Simulation summary

* interstitial C at the metastable form of the coincidence interface of NiAl(110) with N-terminated wurtzite AlN(000-1), most stable solute position, Γ = 1/0.93 atoms/nm², 8:11 interface supercell, twisted by 12.4°, AlN lattice strained 3.7% and -2.7%: r²SCAN (remark: an idealized interface, with no sites tried inside the AlN; the clean interface may be only metastable) minimum C-Ni distance from the solute 1.79 Å, minimum C-Al distance from the solute 2.08 Å, Bader partial charge of the C impurity atom -1.19 e, Voronoi polyhedral volume of the C solute atom 9.5 Å³